{"compound": "Ag₃Au₃In", "space_group": "P6₃/m", "method": "r2SCAN", "theoretical bandgap energy [eV]": 0.00}
{"compound": "Pb₂HgO₂(SO₄)", "space_group": "C2", "method": "HSE06", "theoretical bandgap energy [eV]": 3.88}
{"compound": "K₂YbMgBi₂", "space_group": "P4̄m2", "method": "HSE06", "theoretical bandgap energy [eV]": 1.11}
{"compound": "CsNdCdTe₃", "space_group": "Cmcm", "method": "HSE06", "remark": "4f levels left out", "theoretical bandgap energy [eV]": 2.14}